First-principles data

PtB2S4O16 [P-1] / r2SCAN+rVV10 / elastic constant (C24) -33.8 GPa / elastic constant (C25) 12.4 GPa / elastic constant (C26) -15.3 GPa / elastic constant (C34) -7.5 GPa / elastic constant (C35) 13.9 GPa / elastic constant (C36) -10.5 GPa
Hf2RuPt5 [Pbam] / r2SCAN / formation energy -1.02 eV per atom
Mg6Ga5Al [Immm] / r2SCAN / absorption of a small sphere in water (400 to 700 nm) 7.7 μm²/μm³ / absorption of a small sphere in water (700 to 1350 nm) 2.4 μm²/μm³
La2NiZrS5 [Cmc2_1] / r2SCAN / field gradient Vzz (Ni) -3.23 ×10²¹ V/m² / field gradient's asymmetry (Ni) 0.71 / quadrupole coupling size (Ni) 12.7 MHz / highest NQR line (Ni) 6.85 MHz / field gradient Vzz (Zr) -6.08 ×10²¹ V/m² / field gradient's asymmetry (Zr) 0.85